Computed values

crystal & symmetry & system & method & remark & net p spin on the atom (in its PAW sphere) [electrons] \\
\hline
polar orthorhombic hafnium(IV) oxide & Pca21, No. 29 & Mg-on-Hf substitution complexed with the O vacancy, charge +1, spin 1/2, on the O site with 3 Hf at a mean 2.10 Å, about C1 symmetry, nucleus: O with 3 Hf at 2.09 to 2.12 Å, 2.62 Å from the atom with the most spin & HSE & this charge is never the stable one; the electron may be partly the host's own & 0.025 \\
monoclinic zirconium(IV) oxide & P21/c, No. 14 & Os-on-Zr substitution, charge +2, spin 1, about C1 symmetry, nucleus: O with 1 Os at 1.88 Å and 2 Zr at 2.24 to 2.29 Å, 1.88 Å from the atom with the most spin & HSE & - & 0.106 \\
α-aluminum(III) oxide & - & Ca-on-Al substitution complexed with a N-on-O substitution, charge -1, spin 1/2, about C1 symmetry, nucleus: O with 3 Al at 1.81 to 1.93 Å and 1 Ca at 2.29 Å, 2.72 Å from the atom with the most spin & HSE & - & 0.009 \\